Computed values

According to DFT (r2SCAN), Hf₆RuBi₂ [P6̄2m, #189] has a theoretical energy band gap of 0.00 eV.